r²SCAN+rVV10 gives ZrSn₄S₈Se₂ (#156) ((0001)-plane biaxial strain: +1.5%, cell clamped out of plane) a m_h* (harmonic average over directions) of 0.782 m_0.
revTPSS predicts that Ge₂ZrTiO₆ (#107) has a m_h* (harmonic average over directions) of 0.593 m_0.
GGA-PBE predicts that ordered Sn₀.₁₂₅Si₀.₈₇₅C (#156) has a m_h* (harmonic average over directions) of 0.622 m_0.
rSCAN predicts that LiCuCl₂ (#123) has a m_h* (harmonic average over directions) of 0.940 m_0.
optB86b-vdW gives rhombohedral perovskite CsGeI₃ ((112̄0) in-plane biaxial strain of -1%) a m_h* (harmonic average over directions) of 0.141 m_0.
GLLB-SC predicts that HfO₂ (#14) (keeping the TiO₂ lattice) has a m_h* (harmonic average over directions) of 0.980 m_0.
GGA-PBEsol gives Hg₂CrO₄ (#15) a m_h* (harmonic average over directions) of 0.574 m_0.
GGA-PBE predicts that a freestanding sheet of GeBi₂Te₄ (uniaxial strain ε_yy = -0.8%, y in-plane and ⊥ shortest lattice vector) (remark: doubtful: the k-points may have missed a band edge, or a crossing of bands) has a m_h* (harmonic average over directions) of 0.451 m_0.